First-principles data

a free-standing (100) film of 6 cation layers cut from antipolar orthorhombic (Pbca) HfO2, indexed on a 10.0 × 5.2 × 5.0 Å cell, with 2 × (O added as a peroxide) on each face per 26 Å² cell
functional: r2SCAN+rVV10
remark: not checked against measurements; the k-mesh can miss a band edge
E<sub>vac</sub> − E<sub>CBM</sub>(bulk) at the surface with the higher vacuum level: 4.79 eV
χ (bulk CBM, lower-E<sub>vac</sub> side): 3.47 eV